DFT results

r2SCAN meta-GGA run on Pbcn HfO2, coherent with the (111) plane of the polar phase at +2% biaxial strain, in its own most stable orientation (remark: not checked against measurements) finished: calculated VBM–CBM gap = 5.29 eV
HSE06 on r2SCAN+rVV10 geometries run on layered hexagonal phase of Al0.75Sc0.25N with a gallium cation fraction of 16.7%, constrained to stay flat, on a wurtzite-phase (0001) template at +1% epitaxial strain, single quasirandom Al28Sc12Ga8N48 supercell (remark: this method missed its lab check) finished: calculated VBM–CBM gap (counting any defect levels) = 3.01 eV